Formula; Symmetry; System; Method; Remark; Result
m-HfO2(010) sandwiched by W(110) electrodes; -; "W atom (bonded to 1 O at 2.31 Å and 10 W at 2.58 to 3.25 Å; bonded to the added O; 2.2 Å into the electrode from the electrode's outer plane) at interstitial O (2.5 Å into the electrode from the electrode's outer plane) in a stack"; r2SCAN ΔSCF; "atoms' shifts narrowly missed their lab check; one small model of the interface"; XPS binding-energy shift of W 4f from the same atom's defect-free value 0.29 eV
HfZrO4; Pc; W on Hf's site next to Y on Hf's site, polar orthorhombic phase, Hf and Zr in alternate (001) planes, charge +1, atom: W with 7 O at 1.82 to 2.20 Å, part of the defect; r2SCAN ΔSCF; such values missed their lab check, which had only other elements; "ΔEB(W 4f) relative to W_Hf (q = +2) -0.15 eV; W 4f initial-state CLS vs. W_Hf (q = +2) -0.18 eV; core-hole screening contribution to the W 4f binding-energy shift with respect to substitutional W_Hf with charge +2 0.03 eV"